Calculated properties

formula; system; functional; remark; core-electron binding energy shift ΔCEBE of O 1s from the O mean in the defect-free film [eV]
a-InGaZnO (In:Ga:Zn = 1:3:6); "O atom (neighbours Zn at 1.93 Å (which has 2 O), Zn at 1.95 Å (4 O), Zn at 1.98 Å (4 O), Zn at 2.04 Å (4 O); 2.88 Å from the defect) at an O vacancy holding one H (charge -1; as H on metal; the missing O was bonded to 1 Ga and 3 Zn; nearest metals Zn at 1.5 Å, Ga at 1.7 Å, Zn at 2.0 Å, Zn at 2.3 Å and Ga at 3.4 Å)"; HSE06 ΔSCF on r2SCAN geometries; "not checked against measurements; a learned potential made the glass; metals trap two of the electrons, and in HSE06 such forms are almost never as stable as charge +1; without the cell's charged background, about 0.2 eV higher per unit of positive charge"; -0.95